First-principles data

PBEsol+DMFT run on NbVN2 (Imm2, No. 44), uniaxially strained by +2.4% along [001] finished: long-time d-shell moment in the paramagnet (maximum over sites) = 0.087 μB, instantaneous d-shell moment (maximum over sites) = 1.670 μB, effective mass enhancement = 1.198